Fr4AuCl3 in Cmmm, neutral Fr vacancy (next to 1 Au and 5 Cl), 32-atom cell by r²SCAN => net spin magnetic moment per cell 1 μB, maximum local spin moment 0.269 μB